Computed values

When TaWCrC (P-3m1, no. 164) (P-3m1 configuration, 17% heteroatomic pairs) is calculated with MACE-MPA-0 (machine-learned potential), the energy relative to the P-3m1 order with 0% unlike pairs is -0.469 meV/atom. We ran PET-MAD-S 1.6 (machine-learned potential) on TiNbAlC (P63mc) and found that its energy relative to the P-3m1 order with 0% unlike pairs is -28.05 meV/atom. We ran PBE on HfTaAlC (P63mc) (remark: doubtful) and found that its energy relative to the P-3m1 order with 0% unlike pairs is -31.12 meV/atom. We ran PBE on TiTaAlC (P63mc) (remark: doubtful) and found that its energy relative to the P-3m1 order with 0% unlike pairs is -32.11 meV/atom.